Calculated properties

Formula & Space group & Case & Method & Remark & Result \\
\hline
CuIn$_4$ & I4/mmm, no. 139 & +3% uniaxial strain along [100], other dimensions held & PET-OMAD-S (machine-learned potential) & - & strain energy 3.571 meV per atom; uniaxial stress σ (positive in tension) 1.647 GPa \\
CrO$_4$W & P-42$_1$m, no. 113 & +3% biaxial strain in the (110) plane, other dimensions held & PET-OMat-S (machine-learned potential) & doubtful: it relaxed to a cell whose proportions differ from the given one's by over 8% & strain energy 31.72 meV per atom; average of the two in-plane principal stresses (tension taken as positive) 13.94 GPa \\
CoFe$_4$Pt$_5$ & P4/mmm, no. 123 & -2.25% uniaxial strain along [100] & DFT-PBEsol & doubtful & strain energy 9.032 meV per atom \\
Li$_2$NbO$_6$Ta & R3, no. 146 & -4.5% uniaxial strain along [11-20], other dimensions held & MACE-MPA-0 (machine-learned potential) & - & strain energy 15.17 meV per atom; uniaxial stress σ (positive in tension) -10.34 GPa \\
Si3Ge5 & Pm & +1% biaxial strain in the (010) plane & DFT-PBEsol & - & strain energy 2.374 meV per atom; average of the two in-plane principal stresses (tension taken as positive) 1.747 GPa \\
AlO$_3$Y & R-3c, no. 167 & -1.2% uniaxial strain along [0001] & PET-OMat-S (machine-learned potential) & - & strain energy 1.471 meV per atom; uniaxial stress σ (positive in tension) -3.877 GPa \\
C & - & two-dimensional crystal, -1% biaxial strain in its plane & DFT-r2SCAN & - & strain energy 7.213 meV per atom; average in-plane stress (tensile positive) -4.529 N/m \\
AgCo$_4$Cu$_3$ & I4/mmm, no. 139 & +2.4% uniaxial strain along [001], other dimensions held & SevenNet-l3i5 (machine-learned potential) & - & strain energy 5.335 meV per atom; uniaxial stress σ (positive in tension) 5.709 GPa \\
CdMgSe$_4$Zn$_2$ & P-42m, no. 111 & +0.8% biaxial strain in the (110) plane & PET-OMat-S (machine-learned potential) & - & strain energy 0.983 meV per atom; average of the two in-plane principal stresses (tension taken as positive) 0.744 GPa \\
GeMoSi & I4mm, no. 107 & +3% biaxial strain in the (001) plane, other dimensions held & DFT (LDA) & - & strain energy 35.80 meV per atom; average of the two in-plane principal stresses (tension taken as positive) 12.97 GPa \\
Mn2HgCd & Fm-3m & -2.4% uniaxial strain along [111] & PET-OMat-S (machine-learned potential) & - & strain energy 4.872 meV per atom; uniaxial stress σ (positive in tension) -3.713 GPa \\
alpha-AlCaF$_5$ & C2/c, no. 15 & +4.5% shear strain between [001] and [010] & PBE+D3(BJ) & - & strain energy 4.706 meV per atom; shear stress τ 2.449 GPa \\
InAlO3 & R32 & +2.25% uniaxial strain along [1-100], other dimensions held & DFT (LDA) & - & strain energy 5.915 meV per atom; uniaxial stress σ (positive in tension) 7.925 GPa \\
ordered Cd$_{0.8}$Hg$_{0.2}$Te & R3m, no. 160 & +1.6% biaxial strain in the (0001) plane & Stillinger-Weber (force field) & - & strain energy 4.173 meV per atom; average of the two in-plane principal stresses (tension taken as positive) 1.212 GPa \\
antifluorite Na$_2$Te & - & +0.8% uniaxial strain along [111] & SCAN & doubtful: the cell may not be fully relaxed & strain energy 0.187 meV per atom; uniaxial stress σ (positive in tension) 0.500 GPa \\
InSbSe2Te & R3m & +2% biaxial strain in the (0001) plane, other dimensions held & MACE-MPA-0+D3(BJ) (machine-learned potential) & - & strain energy 6.572 meV per atom; average of the two in-plane principal stresses (tension taken as positive) 1.834 GPa \\
β-CSi & - & +2% biaxial strain in the (111) plane, other dimensions held & GFN1-xTB (tight binding) & - & strain energy 14.18 meV per atom; average of the two in-plane principal stresses (tension taken as positive) 9.651 GPa \\
C$_2$Ge$_2$Si$_3$Sn & Pmm2, no. 25 & -1.2% biaxial strain in the (100) plane & PET-MAD-S 1.6 (machine-learned potential) & doubtful: it relaxed to a cell whose proportions differ from the given one's by over 8% & strain energy 3.438 meV per atom; average of the two in-plane principal stresses (tension taken as positive) -2.587 GPa \\
BiLi$_2$NbO$_6$ & R3, no. 146 & -2% biaxial strain in the (0001) plane & SevenNet-0 (machine-learned potential) & - & strain energy 6.340 meV per atom; average of the two in-plane principal stresses (tension taken as positive) -4.109 GPa \\
chalcopyrite As$_2$GeZn & - & +1% uniaxial strain along [001] & PET-OMat-S (machine-learned potential) & - & strain energy 0.505 meV per atom; uniaxial stress σ (positive in tension) 0.689 GPa \\
GeMgN$_2$ & P3m1, no. 156 & +1.6% uniaxial strain along [0001] & r2SCAN+D3(BJ) & - & strain energy 2.465 meV per atom; uniaxial stress σ (positive in tension) 4.320 GPa \\
ZnTe & F-43m & +0.8% biaxial strain in the (001) plane & bond-order (force field) & - & strain energy 0.714 meV per atom; average of the two in-plane principal stresses (tension taken as positive) 0.511 GPa \\
CsCdClI2 & Pmmm & +1% biaxial strain in the (010) plane, other dimensions held & DFT-PBE & - & strain energy 0.709 meV per atom; average of the two in-plane principal stresses (tension taken as positive) 0.370 GPa \\
Al$_2$O$_5$Zn$_2$ & P6$_3$/mmc, no. 194 & -3% biaxial strain in the (10-10) plane & SevenNet-l3i5 (machine-learned potential) & - & strain energy 15.66 meV per atom; average of the two in-plane principal stresses (tension taken as positive) -7.867 GPa \\
Fe$_3$Mn$_3$Sn$_2$ & P-6m2, no. 187 & -0.5% biaxial strain in the (0001) plane & SevenNet-l3i5 (machine-learned potential) & - & strain energy 0.593 meV per atom; average of the two in-plane principal stresses (tension taken as positive) -1.414 GPa \\
Nb$_2$O$_9$Pb$_3$Zr & P4mm, no. 99 & +1.6% uniaxial strain along [001] & MACE-MPA-0 (machine-learned potential) & - & strain energy 1.260 meV per atom; uniaxial stress σ (positive in tension) 1.609 GPa \\
Pb$_2$SSe$_2$Sn$_2$Te & P4/mmm, no. 123 & +1.5% biaxial strain in the (100) plane, other dimensions held & r2SCAN+rVV10 & - & strain energy 4.642 meV per atom; average of the two in-plane principal stresses (tension taken as positive) 1.644 GPa \\
ordered Sc$_{0.5}$In$_{0.5}$N & R-3m, no. 166 & +1% biaxial strain in the (0001) plane & DFT-PBE & - & strain energy 2.873 meV per atom; average of the two in-plane principal stresses (tension taken as positive) 3.981 GPa \\
trigonal Te & P3121 & +3.6% biaxial strain in the (0001) plane, other dimensions held & PET-OMAD-S+D3(BJ) (machine-learned potential) & doubtful & strain energy 22.34 meV per atom; average of the two in-plane principal stresses (tension taken as positive) 2.613 GPa \\
ScIn2AlO6 & R3 & -1.2% biaxial strain in the (0001) plane & MACE-MPA-0+D3(BJ) (machine-learned potential) & - & strain energy 3.827 meV per atom; average of the two in-plane principal stresses (tension taken as positive) -4.520 GPa \\
TiCrC2 & R-3m & +1.5% biaxial strain in the (0001) plane, other dimensions held & DFT-PBEsol & doubtful & strain energy 8.999 meV per atom \\
ZrS3 & P21/m & +1% biaxial strain in the (001) plane & r2SCAN+D3(BJ) & - & strain energy 1.900 meV per atom; average of the two in-plane principal stresses (tension taken as positive) 1.433 GPa \\